DFT results

Crystal; Space group; Case; Functional; Remark; Result
La3AuGa2; P4/mmm, tetragonal; (110) surface plane, slab thickness = 10.6 Å; r²SCAN; -; density of states within about 0.2 eV of the Fermi level 0.820 states/eV per atom
PdZrAs2; -; (100) slab, ≈8-Å-thick layer with the outermost Pd substituted by Zn, indices in the ordered crystal's lattice basis; r²SCAN; -; density of states within about 0.2 eV of the Fermi level 0.487 states/eV per atom
Zr4In2N; I4_1/amd, tetragonal; (101) surface plane, slab thickness = 8.7 Å; GGA-PBEsol; -; density of states within about 0.2 eV of the Fermi level 0.917 states/eV per atom
Nb2Pt; I4/mcm, tetragonal; -; GGA-PBEsol; -; "density of states within about 0.2 eV of the Fermi level 0.968 states/eV per atom; shear modulus (Hill average) 90.17 GPa; Young's modulus (Hill average) 239.0 GPa; elastic constant C11 333.4 GPa; elastic constant C12 194.0 GPa; elastic constant C13 136.1 GPa"
SrAuBi; P-6m2, hexagonal; (11-20) surface plane, slab thickness = 9.5 Å; r²SCAN; -; density of states within about 0.2 eV of the Fermi level 0.252 states/eV per atom
SrZn3; R-3m, rhombohedral; (11-20) surface plane, slab thickness = 8.6 Å; r²SCAN; -; density of states within about 0.2 eV of the Fermi level 0.457 states/eV per atom
YbPtGe; Pnma, orthorhombic; (001) surface plane, slab thickness = 14.9 Å; TM; doubtful; density of states within about 0.2 eV of the Fermi level 0.503 states/eV per atom
Ni3Si; I4/mmm; (100) surface, 3.5 Å film; HSE03; -; density of states within about 0.2 eV of the Fermi level 0.531 states/eV per atom
CrGa2Sb2; Ibam, orthorhombic; (010) surface plane, slab thickness = 17.5 Å; LDA; -; "density of states within about 0.2 eV of the Fermi level 0.226 states/eV per atom; spin polarisation near the Fermi level 21.50 %; largest spin moment on one atom 2.024 μB"
BaNiAuP; P4/nmm, tetragonal; (100) surface plane, slab thickness = 7.7 Å; HSE; -; density of states within about 0.2 eV of the Fermi level 0.481 states/eV per atom
Ca3Ag2Zn; P4/mmm, tetragonal; (110) surface plane, slab thickness = 7.7 Å; r²SCAN; -; density of states within about 0.2 eV of the Fermi level 0.715 states/eV per atom
V4SbSe8; F-43m, cubic; (001) surface plane, slab thickness = 5.1 Å; GGA-PBEsol; -; "density of states within about 0.2 eV of the Fermi level 0.496 states/eV per atom; spin polarisation near the Fermi level 25.40 %; largest spin moment on one atom 0.953 μB"
Mn3P; Cmcm, orthorhombic; (001) surface plane, slab thickness = 8.6 Å; LDA; "not the ground state; doubtful"; "density of states within about 0.2 eV of the Fermi level 1.092 states/eV per atom; spin polarisation near the Fermi level -12.61 %; largest spin moment on one atom 3.485 μB"
FePt5; P4/mmm, tetragonal; -; GGA-PBEsol; -; "density of states within about 0.2 eV of the Fermi level 1.343 states/eV per atom; spin polarisation near the Fermi level 6.33 %; largest spin moment on one atom 2.932 μB"
CaPt2GaSn; P4/nmm; (100) surface, 8.5 Å film; v2-sregTM; -; density of states within about 0.2 eV of the Fermi level 0.545 states/eV per atom
MgLaPt4Al2; R-3m, rhombohedral; -; HSE; -; density of states within about 0.2 eV of the Fermi level 0.325 states/eV per atom
Ti6CoCu5; Cmm2, orthorhombic; (010) surface plane, slab thickness = 19.4 Å; optPBE-vdW; -; density of states within about 0.2 eV of the Fermi level 0.698 states/eV per atom
V2Pd; P4/nmm, tetragonal; (100) surface plane, slab thickness = 7.4 Å; r²SCAN; doubtful; "density of states within about 0.2 eV of the Fermi level 0.786 states/eV per atom; spin polarisation near the Fermi level 28.22 %; largest spin moment on one atom 1.980 μB"
TaSnPtS6; Cm, monoclinic; -; r²SCAN; -; density of states within about 0.2 eV of the Fermi level 0.405 states/eV per atom
Ti2Mo; I4/mmm, tetragonal; -; LDA; -; "density of states within about 0.2 eV of the Fermi level 1.673 states/eV per atom; mean Fermi velocity 2.565 10⁵ m/s"
molybdenum diphosphide (MoP2); Cmc2_1, orthorhombic; (100) surface plane, slab thickness = 9.4 Å; HSE; -; density of states within about 0.2 eV of the Fermi level 0.372 states/eV per atom
La2AuGe; P4/mmm; (110) surface, 10.3 Å film; BEEF-vdW; doubtful; density of states within about 0.2 eV of the Fermi level 0.787 states/eV per atom
MgTi4Rh5; P4/mmm, tetragonal; (110) surface plane, slab thickness = 6.6 Å; optB88-vdW; doubtful; density of states within about 0.2 eV of the Fermi level 0.550 states/eV per atom
TiVN; P4/nmm, tetragonal; (100) surface plane, slab thickness = 4.5 Å; BEEF-vdW; -; density of states within about 0.2 eV of the Fermi level 0.695 states/eV per atom